Q: What does r2SCAN+rVV10 give for the clean Al(111) surface after uptake of 3.6 H atoms/nm² (surface area of 0.83 nm² per cell) (remark: from a provisional projection)?
A: The avg. H-Al ICOHP (fcc hollow, added H bonded to 3 Al) is -1.99 eV and the ICOBI_avg(H–Al) for fcc-hollow H adatoms each bound to 3 Al is 0.26.

Task: estimate the ωB97M-V//ωB97X-D3(BJ) result for electron-impact ion-pair formation from gas-phase Ti(SH)3 yielding Ti(SH)2⁺ and SH⁻ (remark: not checked against measurements).
Answer: thermochemical threshold E_th(0 K) 8.57 eV

Q: What does RPBE on rescaled r2SCAN geometries give for a free-standing 0.24 nm thick (100) film of cubic PtAl (P2_13, #198) (2 atomic layers thick, both Al/Pt surface layers 0.92 Å above the subsurface Al/Pt layer as cut) (remark: this method missed its lab check on elements' work functions)?
A: The work function Φ is 4.80 eV.

Task: estimate the transition-state theory with Eckart tunneling on PW6B95-D3(BJ)//ωB97X-D3(BJ) result for the gas-phase reaction Si(CH3)2(N(CH3)2)2 + Si(NH2)(OSiH3)3 → Si(CH3)2(N(CH3)2)(NHSi(OSiH3)3) + HN(CH3)2 (second reactant: a molecular model of an amino group on oxide; surface modeled: silicon oxynitride) (remark: not checked against measurements).
Answer: log10 of the high-pressure-limit rate constant (cm³ molecule⁻¹ s⁻¹) at 100 °C -33.1, log10 of the high-pressure-limit rate constant (cm³ molecule⁻¹ s⁻¹) at 200 °C -29.9, log10 of the high-pressure-limit rate constant (cm³ molecule⁻¹ s⁻¹) at 300 °C -27.9 and log10 of the high-pressure-limit rate constant (cm³ molecule⁻¹ s⁻¹) at 400 °C -26.4

Q: What does HSE06 + transition-state theory with r2SCAN prefactors give for interstitial H in amorphous Ga-Zn oxide (Ga:Zn = 1:2) (mean over samples) (remark: a learned potential made the glass; the activation energy is too high, to judge by measurements)?
A: The E_a from an Arrhenius fit of the defect diffusivity over 100–400 °C, charge state +1 is 1.34 eV.

Task: estimate the rev-vdW-DF2 result for *Ta(NH2)F4 → *Ta(HF)(NH)F3 on ε-TaN(10-11) (N-terminated).
Answer: d_TS(N-H), breaking bond 1.94 Å, d(F–H) at the transition state for the incipient bond 0.96 Å, abs(ν_imag) at the TS, rigid slab 189 cm^-1, net charge on the adsorbate at the saddle point (Bader partitioning) -1.05 e and zero-point energy correction to the forward activation energy -0.11 eV

Task: estimate the B2GP-PLYP-D3(BJ)//ωB97X-D3(BJ) result for the gas-phase dissociative ionization e⁻ + NEt2 → NEt + C2H5⁺ + 2 e⁻ (parent molecule: diethylaminyl radical) (remark: not checked against measurements).
Answer: thermochemical threshold E_th(0 K) 11.14 eV

Task: estimate the RPBE on rescaled rev-vdW-DF2 geometries result for Br-substituted Mo3Si(110) (Si-terminated, one Si → Br, site depth 3.2 Å) (remark: the same calculation in rev-vdW-DF2 missed its lab check on pure metals).
Answer: ΔE for host + HBr(g) → host with Br replacing one Si + ½ H2(g) + Si(s) 5.79 eV

Q: What does r2SCAN meta-GGA give for an In atom (bonded to 6 O; 2.85 Å from the defect) at interstitial H (charge +1; as a hydroxyl; nearest metals Zn at 2.3 Å, Zn at 2.4 Å, In at 2.7 Å, In at 2.8 Å and Ga at 2.9 Å) in amorphous indium gallium zinc oxide with an atomic ratio of In:Ga:Zn = 4:2:3 (remark: such values missed their lab check, which had only other elements; a learned potential made the glass; the structure isn't a minimum in HSE06; includes a lasting rearrangement of the glass)?
A: The ¹¹⁵In nuclear quadrupole coupling constant (C_Q) is 207 MHz and the electric field gradient asymmetry parameter is 0.38.

Task: estimate the r2SCAN + SOC result for cubic CaIn (Pm-3m, #221) (r²SCAN geometry) (remark: the lattice has imaginary phonons at 295 K in one or more functionals).
Answer: ρ₀λ figure of merit in the constant-mean-free-path approximation 12.7 ×10⁻¹⁶ Ω m²

Q: What does rev-vdW-DF2 give for the ruthenium acetylacetonate complex Ru(acac)3 adsorbed on Ru(10-11) (acac: acetylacetonate) (remark: close to its periodic image, so may depend on the cell's size)?
A: The longest C-O bond length in the adsorbate is 1.41 Å and the longest C-H bond length in the adsorbate is 1.18 Å.

Task: estimate the r2SCAN-D4//ωB97X-D3(BJ) result for the electron-attachment-induced fragmentation of vapor-phase AlOF2 into AlOF⁻ and neutral F (remark: not checked against measurements).
Answer: thermochemical threshold E_th(0 K) 3.29 eV

Q: What does HSE06 hybrid DFT give for O interstitial near the amorphous HfO2/amorphous InGaZnO4 interface (1.8 Å into the amorphous HfO2 from interface 1, bonded to 3 Hf at charge +2, bonded to 1 Ga + 2 Hf + 1 In at charge -2, Fermi level at the VBM of amorphous InGaZnO4, against O2 molecules) (remark: one site in one model; its depth differs with its charge; not checked against measurements)?
A: The ΔE_f, charge state -2 is 4.68 eV.

Task: estimate the r2SCAN meta-GGA result for La-doped wurtzite GaN with La on 16.7% of cation sites ((0001) layer biaxially strained by -3%, one Ga40La8N48 quasirandom cell, no configurational averaging) (remark: not checked against measurements).
Answer: piezoelectric coupling coefficient k_t^2 0.4 %

Q: What does HSE06+D3(BJ)//r2SCAN+rVV10 give for 6-atom Ti cluster on α-cristobalite SiO2(101) with 4.9 F per 100 Å² (adsorbed without reacting with the surface) (remark: the same calculation in r2SCAN+rVV10 missed its lab check; may include a change of the surface itself; an atom lies within the surface; rests on an intact structure that is metastable against reacting with the surface; the program warned about an electronic state; the flat form isn't level)?
A: The energy of the heaped or upright form less the flat-lying form is -1.56 eV.

Task: estimate the RPBE ΔSCF on r2SCAN+rVV10 geometries result for a C atom (bonded to H, 2 C and Sr; one of 10 alike) of gaseous bis(cyclopentadienyl)strontium (SrCp2) (isolated molecule) (remark: its lab check passed, but lacked some of these elements).
Answer: C 1s BE (vs. E_vac, one-point calibration to experiment) 289.41 eV and ΔE_B(C 1s) relative to C bound to 4 H in CH4(g) -1.43 eV

Task: estimate the GGA-PBEsol result for randomly placed Al atoms on Mo sites in tetragonal dimolybdenum nitride (Mo2N) (I4_1/amd, #141) (c = 3.1/100 per lattice site, or 5% relative to Mo sites only) (remark: the perfect host distorts too; even the perfect host changes shape in PBEsol, so it may not keep this structure).
Answer: shortest Al–Al distance 2.85 Å, shortest Al–N distance 1.97 Å, shortest Al–Mo distance 2.65 Å, shortest N–N distance 2.72 Å, shortest N–Mo distance 2.06 Å and shortest Mo–Mo distance 2.60 Å

Q: What does r2SCAN meta-GGA give for an O atom (bonded to 2 In, 1 Ga and 1 Zn at 1.84 to 2.60 Å) in amorphous indium gallium zinc oxide with an atomic ratio of In:Ga:Zn = 3:1:2 (melt-quench model no. 4, without defects) (remark: such values missed their lab check; a learned potential made the glass)?
A: The ¹⁷O NMR quadrupolar coupling parameter C_Q is 4.25 MHz and the electric field gradient asymmetry parameter is 0.32.

Task: estimate the GGA-PBEsol result for the 180° domain wall on (100) in tetragonal BaTiO3 (at -1% biaxial strain across the polar axis) (remark: not checked against measurements).
Answer: domain wall energy per unit area 14.5 mJ/m², domain-wall sideways-motion barrier per unit area (entire wall advancing one step) 51.0 mJ/m² and polarization jump across the domain wall 80.4 μC cm⁻²

Task: estimate the HSE06 hybrid DFT result for a near-interface V_O at the cation-terminated In0.5Ga0.5As(001)/Al2O3 interface (3.3 Å into the amorphous Al2O3 from interface 2, the lower cation-terminated (001) face of In0.5Ga0.5As against Al2O3, at a site bonded to 3 Al) (remark: one site in one model).
Answer: net magnetic moment (spin only) in charge state +2 0.00 Bohr magnetons and nearest Al–Al spacing across the vacancy for q = +2 4.12 Å

Q: What does r2SCAN meta-GGA give for a near-interface interstitial H atom in the pseudomorphic Al0.25Ga0.75N-on-GaN(0001) stack (0.1 Å into the Al0.25Ga0.75N from interface 2, the N face, (000-1), of GaN against Al0.25Ga0.75N, bonded to 1 Ga + 1 N at charge +1, bonded to 1 Al + 2 Ga at charge -1) (remark: one site in one model; its depth differs with its charge; the same calculation in HSE06 missed its lab check)?
A: The disproportionation energy U_eff for 2 D^q → D^(q+1) + D^(q−1), q = 0 is -1.54 eV.

Task: estimate the ωB97M-V//ωB97X-D3(BJ) result for the gas-phase dissociative ionization e⁻ + TaCl4(OtBu) → TaCl4 + OtBu⁺ (rearranged) + 2 e⁻ (remark: not checked against measurements).
Answer: thermochemical threshold E_th(0 K) 10.04 eV

Task: estimate the CCSD(T)//ωB97X-D3(BJ) result for the dissociative (e,2e) reaction of gas-phase TaCl2Br leading to neutral TaCl2 and the Br⁺ ion (remark: not checked against measurements; a ground state's spin is unsure).
Answer: thermochemical threshold E_th(0 K) 15.66 eV

Q: What does harmonic transition-state theory on rev-vdW-DF2 give for I loss from SiClI* to give SiCl* and I* on the Si-terminated (210) facet of TiSi (axis convention b < c < a) (remark: this method missed its lab check on barriers)?
A: The log10 k_f(200 °C) in s⁻¹ is 11.3, the log10 k_f(300 °C) in s⁻¹ is 11.5, the log10 k_f(400 °C) in s⁻¹ is 11.7 and the log10 of the reverse rate constant in s⁻¹ at 300 °C, per site at unit coverages is 12.4.